First-principles data

At the PBE level, a neutral N vacancy (site 5 of 8) in GeSi5N8 (Pm) (28-atom cell, from the pure elements) (remark: doubtful) shows an E_form of 5.41 eV. According to PBE, a neutral Be-on-Sb antisite defect in LaBeSbO (No. 129) (32-atom cell, chemical potentials of the pure elements) has an E_form of 2.61 eV. According to r2SCAN, a neutral native Ta interstitial in body-centered cubic Ta (32-atom cell, chemical potentials of the pure elements) has an E_form of 6.85 eV. At the PBE level, a neutral Pt-site vacancy in ZrPtSi (No. 62) (24-atom cell, chemical potentials of the pure elements) shows an E_form of 3.05 eV. According to WC, a neutral Zr vacancy (site 1 of 2) in Zr2GeSiO8 (I-4) (24-atom cell, from the pure elements) (remark: doubtful: it includes the strain energy of another functional's geometry) has an E_form of 17.15 eV. According to PBEsol, a neutral Ga vacancy (next to 4 Sb) in Ga2Al3AsSb4 (Cm) (30-atom cell, from the pure elements) (remark: doubtful) has an E_form of 2.02 eV. At the PET-MAD-S 1.6 (machine-learned potential) level, a neutral Si-site vacancy (next to 3 Nb, 4 Sc and 2 Si) in ScNbSi2 (No. 26) (32-atom cell, chemical potentials of the pure elements) shows an E_form of 2.25 eV. At the r2SCAN level, a neutral Ca-on-Y antisite defect in Na3CaYSe4 (No. 215) (36-atom cell, chemical potentials of the pure elements) shows an E_form of 1.89 eV. According to SevenNet-l3i5+D3(BJ) (machine-learned potential), a neutral Se-site vacancy in ordered ZnSe0.5Te0.5 (No. 160) (28-atom cell, chemical potentials of the pure elements) has an E_form of 3.35 eV. According to PBEsol, a neutral Co-site vacancy (site 2 of 2) in TaCo2 (No. 166) (+1% biaxial (111) strain, 24-atom supercell, Co-rich conditions) has an E_form of 2.42 eV. According to PBEsol, a neutral Cr-site vacancy in NaCrSe2 (No. 166) (28-atom cell, chemical potentials of the pure elements) has an E_form of 2.67 eV. According to MS2, a neutral native As interstitial in ordered Ga0.8Al0.2As (No. 8) (30-atom cell, chemical potentials of the pure elements) (remark: doubtful: it includes the strain energy of another functional's geometry) has an E_form of 3.75 eV. According to PET-OMat-S+D3(BJ) (machine-learned potential), a neutral S-site vacancy (site 2 of 4) in ordered W0.5Mo0.5SSe (No. 156) (36-atom cell, chemical potentials of the pure elements) has an E_form of 3.44 eV. According to PBE, a neutral Li interstitial in MgZn2O3 (No. 156) (48-atom cell, chemical potentials of the pure elements) (remark: doubtful) has an E_form of 0.04 eV. At the LAK level, a neutral Al-site vacancy in MgCu2-type CaAl2 (Ca-rich limit, 24-atom supercell) (remark: doubtful: it includes the strain energy of another functional's geometry) shows an E_form of 0.97 eV. According to r2SCAN, a neutral O interstitial in HfZrTi4N6 (No. 2) (24-atom cell, chemical potentials of the pure elements) has an E_form of 1.11 eV. At the PBE level, a neutral P-site vacancy in Ga4PN3 (No. 215) (64-atom cell, chemical potentials of the pure elements) (remark: doubtful: it includes the strain energy of another functional's geometry) shows an E_form of 0.63 eV. At the PBE+D3(BJ) level, a neutral S-site vacancy (site 1 of 7) in NbW3S7Se (No. 6) (24-atom cell, chemical potentials of the pure elements) shows an E_form of 3.38 eV. At the PBE level, a neutral In vacancy (site 1 of 2) in In2AlP3 (P3m1) (24-atom cell, from the pure elements) (remark: doubtful) shows an E_form of 3.96 eV. According to PET-OMAD-S (machine-learned potential), a neutral N interstitial in TiW (No. 11) (Ti-rich limit, 32-atom supercell) has an E_form of -2.88 eV. According to PBE, a neutral Al-on-In antisite defect in ordered ScIn0.5Al0.5O3 (No. 146) (40-atom cell, chemical potentials of the pure elements) has an E_form of -3.19 eV. According to PBEsol, a neutral Cu interstitial in alpha-quartz GeO2 (P3121) (27-atom cell, Ge-rich) (remark: doubtful) has an E_form of 2.57 eV. At the PBE+D3(BJ) level, a neutral Se interstitial in In3GaTeSe3 (P3m1) (32-atom cell, from the pure elements) shows an E_form of 1.40 eV. According to PBE, a neutral Se-site vacancy (3-fold site) in a sheet of Sb2Se2Te (35-atom simulation cell, biaxially strained in-plane by -1.5%, relative to the pure elements) has an E_form of 1.46 eV.